First-principles data

Q: What does optB88-vdW give for the (110) surface of WMo2 in I4/mmm (4.4 Å film)?
A: The electron work function is 4.8 eV.

Q: What does PBE give for a slab model of the (010) surface of FeB4 (~8 Å thick, outermost B replaced by P)?
A: The electron work function is 5.2 eV.

Q: What does r²SCAN give for a L12 Fe3Ge(111) slab (4.2-Å-thick slab)?
A: The electron work function is 4.6 eV.

Q: What does PBEsol give for the (010) surface of ZnAuGe2 in Pmn21 (13.0 Å film)?
A: The electron work function is 4.4 eV.

Q: What does PBE give for a tetragonal SrAuSi3(100) slab in I4mm (8.9-Å-thick slab)?
A: The electron work function is 3.7 eV.

Q: What does revPBE give for a cubic IrAl3(111) slab in Pm-3m (13.3-Å-thick slab)?
A: The electron work function is 4.5 eV.

Q: What does PBE give for a tetragonal TiMo4(110) slab in I4/m (15.0-Å-thick slab)?
A: The electron work function is 3.9 eV.

Task: estimate the PBEsol result for a fct PtFe(110) slab (7.6-Å-thick slab).
Answer: electron work function 5.1 eV

Task: estimate the PBEsol result for a (001) film of ZrSb (about 8 Å thick, with Pb for the outermost Sb).
Answer: electron work function 3.9 eV

Task: estimate the PBEsol result for a trigonal Na2MnN2(11-20) slab in P-3m1 (4.5-Å-thick slab).
Answer: electron work function 2.1 eV

Task: estimate the PBE result for a rhombohedral Si3C(11-20) slab in R3m (6.8-Å-thick slab).
Answer: electron work function 4.8 eV

Q: What does rev-vdW-DF2 give for a trigonal Si3C2Sn(11-20) slab in P3m1 (7.0-Å-thick slab)?
A: The electron work function is 4.5 eV.